Ta2N3F in C2/m, monoclinic by DFT (r2SCAN) → weighted surface energy of the Wulff shape 0.65 J/m^2, percentage of total facet area from the dominant form in the equilibrium morphology 54 %, flatness of the minimum-surface-energy crystal shape 2.16, elongation of the crystal's equilibrium form 1.38, sphericity of the Wulff shape 0.76, E_form (5 nm NP) -1.599 eV atom⁻¹
PbSn3O8 in P2/m, monoclinic, face: (1 0 0) by DFT (r2SCAN) → weighted surface energy of the Wulff shape 1.35 J/m^2, percentage of total facet area from the dominant form in the equilibrium morphology 16 %, flatness of the minimum-surface-energy crystal shape 1.08, elongation of the crystal's equilibrium form 1.25, sphericity of the Wulff shape 0.94, E_form (5 nm NP) -1.496 eV atom⁻¹